{"formula": "pyrochlore lanthanum zirconate", "case": "Mg_La defect", "xc": "r2SCAN with HSE06 band edges", "remark": "further charges may be stable", "ε(0/-1) − E_v [eV]": 0.82, "E_c − ε(0/-1) [eV]": 4.78}
{"formula": "ZnAlSbTe", "sg": "R3m", "case": "Te on Sb's site", "xc": "r2SCAN+rVV10 with HSE06 band edges", "ε(+1/-1) − E_v [eV]": 1.75, "E_c − ε(+1/-1) [eV]": 0.30}
{"formula": "BaZn3Sn4O12", "sg": "Im-3", "case": "Sn on Zn's site", "xc": "DD-RSH-CAM", "remark": "further charges may be stable", "ε(+2/+1) − E_v [eV]": 4.08, "E_c − ε(+2/+1) [eV]": 0.03, "ε(+1/0) − E_v [eV]": 4.11, "E_c − ε(+1/0) [eV]": 0.00}
{"formula": "HfSnS3", "sg": "Pnma", "case": "V_S defect, site 4c at 0.27 0.25 0.22", "xc": "r2SCAN+rVV10 with HSE06 band edges", "remark": "further charges may be stable", "ε(+2/+1) − E_v [eV]": 0.68, "E_c − ε(+2/+1) [eV]": 0.99, "ε(+1/0) − E_v [eV]": 0.95, "E_c − ε(+1/0) [eV]": 0.72}
{"formula": "Ba2ZrS4", "sg": "I4/mmm", "case": "K_Ba defect", "xc": "DD-RSH-CAM", "remark": "The perfect crystal gains by a distortion that a defect or a carrier set off in another calculation, so it is probably unstable at 0 K, and these numbers are for the undistorted form", "ε(+1/-1) − E_v [eV]": 0.93, "E_c − ε(+1/-1) [eV]": 0.79}
{"formula": "TiSn7O16", "sg": "Immm", "case": "Ti_i defect", "xc": "HSE06", "remark": "further charges may be stable", "ε(+4/+3) − E_v [eV]": 1.90, "E_c − ε(+4/+3) [eV]": 1.49, "ε(+3/+2) − E_v [eV]": 2.85, "E_c − ε(+3/+2) [eV]": 0.54, "ε(+2/+1) − E_v [eV]": 3.33, "E_c − ε(+2/+1) [eV]": 0.06}
{"formula": "BaZnAsF", "sg": "P4/nmm", "case": "O_As defect", "xc": "r2SCAN with HSE06 band edges", "ε(+1/0) − E_v [eV]": 0.99, "E_c − ε(+1/0) [eV]": 0.01}
{"formula": "wurtsalt ZnZrN2", "case": "V_Zr defect", "xc": "r2SCAN with HSE06 band edges", "remark": "further charges may be stable", "ε(+2/-4) − E_v [eV]": 1.21, "E_c − ε(+2/-4) [eV]": 2.00}
{"formula": "KAsF6 (potassium hexafluoroarsenate)", "sg": "R-3m", "case": "O_F defect", "xc": "r2SCAN with HSE06 band edges", "ε(+2/+1) − E_v [eV]": 0.44, "E_c − ε(+2/+1) [eV]": 7.52, "ε(+1/0) − E_v [eV]": 1.52, "E_c − ε(+1/0) [eV]": 6.45, "ε(0/-1) − E_v [eV]": 4.75, "E_c − ε(0/-1) [eV]": 3.21}
{"formula": "m-zirconium dioxide", "case": "Sr_Zr-Ga_Zr complex", "xc": "HSE06", "remark": "the host may rearrange around Ga_Zr–Sr_Zr(-1)", "ε(-1/-3) − E_v [eV]": 1.94, "E_c − ε(-1/-3) [eV]": 3.27}
{"formula": "Ba2MgAs2", "sg": "Cmc21", "case": "C_As defect, site 4a at 0 0.17 0.71", "xc": "HSE06", "ε(+1/0) − E_v [eV]": 0.09, "E_c − ε(+1/0) [eV]": 1.37, "ε(0/-1) − E_v [eV]": 0.87, "E_c − ε(0/-1) [eV]": 0.60}
{"formula": "HgCdSeS", "sg": "R3m", "case": "Li_Cd defect", "xc": "r2SCAN+rVV10 with HSE06 band edges", "ε(0/-1) − E_v [eV]": 0.03, "E_c − ε(0/-1) [eV]": 0.66}
{"formula": "SnNb2O6", "sg": "C2/c", "case": "O vacancy, site 8f at 0.07 0.08 0.59", "xc": "HSE06", "remark": "further charges may be stable", "ε(+2/+1) − E_v [eV]": 1.78, "E_c − ε(+2/+1) [eV]": 0.72, "ε(+1/0) − E_v [eV]": 1.93, "E_c − ε(+1/0) [eV]": 0.57}
{"formula": "Nb2MoO8", "sg": "P1", "case": "Mo_Nb defect, site 1a at 0 0 0", "xc": "HSE06", "remark": "further charges may be stable", "ε(+1/0) − E_v [eV]": 2.66, "E_c − ε(+1/0) [eV]": 0.64}
{"formula": "Ag2TiF6", "sg": "P42/mnm", "case": "O on F's site, site 8j at 0.32 0.32 0.37", "xc": "HSE06", "remark": "further charges may be stable", "ε(0/-1) − E_v [eV]": 1.43, "E_c − ε(0/-1) [eV]": 2.79}
{"formula": "ZB indium phosphide", "case": "V_P-S_P complex", "xc": "r2SCAN", "remark": "at or just beyond a band edge in HSE06", "ε(+4/+2) − E_v [eV]": -0.39}